| formula | space group | method | density [g cm⁻³] |
|---|---|---|---|
| orthorhombic SnBa₃O₄ | Pmn2₁ | DFT (r2SCAN) | 6.10 |
| La6RhTe2 | P-62m | r2SCAN+rVV10 | 7.26 |
| orthorhombic TiGaCuSe₃ | Cmcm | DFT (r2SCAN) | 5.68 |
| cubic RuCoLa₆Ca₂ | Fm3̄m | DFT (r2SCAN) | 5.05 |
| orthorhombic Ag₃TeF₇ | Cmc2₁ | DFT (r2SCAN) | 5.39 |
| CrNi2Pd6 | Fmmm | DFT (r2SCAN) | 10.7 |
| hexagonal Co₁₃Y₃B₂ | P6/mmm | DFT (r2SCAN) | 7.60 |
| monoclinic C₆H₆NO₆PZn | P2₁/m | r2SCAN+rVV10 | 2.23 |